Simulation summary

DFT (PBEsol) gives LaNbAl4 (space group F-43m) (on the lattice of ScNbAl4) (remark: without LO-TO splitting) a highest zone-center phonon frequency of 520 cm-1.
EAM (force field) predicts that Fe2PtPd (space group P4/mmm, tetragonal) ((001) plane strained biaxially by +0.8%) (remark: without LO-TO splitting) has a highest zone-center phonon frequency of 248 cm-1.
DFT (PBEsol) predicts that NiAg2Sn2 (space group P-6m2, hexagonal) has a density of states within about 0.2 eV of the Fermi level of 0.372 states/eV per atom, a shear modulus (Hill average) of 38.90 GPa, a Young's modulus (Hill average) of 103.6 GPa, an elastic constant C11 of 156.5 GPa, an elastic constant C12 of 84.78 GPa and an elastic constant C13 of 65.61 GPa.
optB88-vdW gives BaVNiP2 (space group I-4m2, tetragonal) ((110) plane strained biaxially by +1.6%) a net magnetic moment of 0.19 μB/atom.
DD-RSH-CAM predicts that CdBr2 (space group P3m1, trigonal) has a computed band gap of 5.29 eV. Experiment gives CdBr2 (R-3m) a band gap of 4.5 eV.
HISS+SOC predicts that LiSrP (space group P4/nmm, tetragonal) has a volume of 21.5 Å³/atom.
DFT (PBEsol) gives ZnInGaSe2STe (space group P1, triclinic) (remark: without LO-TO splitting) a highest zone-center phonon frequency of 315 cm-1.
PBEsol+DMFT predicts that Ta3Ni (space group Pm-3n, cubic) has a largest lasting moment of a d shell in the paramagnet of 0.065 μB, a largest instantaneous moment of a d shell of 1.092 μB and a mass enhancement of the quasiparticles of 1.074.